* Fe5Te4 [#87]: r²SCAN average DOS within approximately ±0.2 eV of the Fermi level 0.568 states/eV per atom, near-EF spin polarization -21.86 %, largest atomic spin magnetic moment 2.787 μB